Computed values

PBE+D3 run on trigonal bismuth triiodide (space group P-31m) finished: hole effective mass (harmonic mean over directions) = 1.398 mₑ
DFT (PBE) run on trigonal Tl₉Sb₂AsS₉ (space group P3m1), +3% biaxial strain in the (11-20) plane, other dimensions held (remark: doubtful) finished: m_e* = 0.46 mₑ